DFT results

PBEsol+D3(BJ) run on Cs2AuSb (space group No. 63) (remark: doubtful: it relaxed to a cell whose proportions differ from the given one's by over 8%) finished: bulk modulus K = 23 GPa
MACE-MPA-0 (machine-learned potential) run on BaAsO3 (space group No. 225) finished: bulk modulus K = 142 GPa
DFT-r2SCAN run on Ag3BrI2 (space group No. 44) finished: bulk modulus K = 30 GPa
DFT-r2SCAN run on VCo2Pb (space group Fm-3m) finished: bulk modulus K = 172 GPa
DFT-r2SCAN run on RhGe4 (space group No. 152) finished: bulk modulus K = 109 GPa
DFT-PBEsol run on RuPdAs (space group No. 216) finished: bulk modulus K = 202 GPa
MACE-MPA-0 (machine-learned potential) run on Sr8RuRhO12 (space group No. 148) finished: bulk modulus K = 93 GPa
PET-OMat-S (machine-learned potential) run on Sc4SiSe3 (space group Cmmm) finished: bulk modulus K = 79 GPa
DFT-PBEsol run on wurtzite cadmium monoxide, starting from the wurtzite structure finished: bulk modulus K = 103 GPa; vs expt.: CdO (monteponite, Fm-3m): bulk modulus 148 GPa (isothermal)
SevenNet-0+D3(BJ) (machine-learned potential) run on Ba2AgSbO6 (space group No. 87) finished: bulk modulus K = 97 GPa
DFT-PBEsol run on Mn5Co (space group No. 189) finished: bulk modulus K = 313 GPa
DFT-PBEsol run on Sr2UNiO6 (space group Fm-3m) finished: bulk modulus K = 138 GPa